Computed values

Task: estimate the PBEsol result for Tc2Al (No. 139) (-0.75% strain applied along the [001] axis).
Answer: lowest optical phonon at the zone centre (negative if imaginary) 270.8 cm⁻¹

Q: What does PET-MAD-S 1.6+D3(BJ) (machine-learned potential) give for Al6P4SbAs (Pm)?
A: The lowest optical phonon at the zone centre (negative if imaginary) is 58.65 cm⁻¹.